Calculated properties

Task: estimate the PBEsol (partly with r2SCAN force constants) + T-matrix and Boltzmann transport result for Se on C's site in 3C-SiC [F-43m] (charge +1, 1 unpaired electron, no free-carrier scattering) (remark: the same calculation in r2SCAN missed its lab check on dopants that give free carriers; the defect's scattering is probably a little low; leaves out scattering by the defect's spin or reorientation; may not be converged in the phonon mesh; rough, as it's largely extrapolated to long waves).
Answer: lattice thermal conductivity at 300 K for a defect concentration of 1 × 10²¹ cm⁻³ 74.8 W/m-K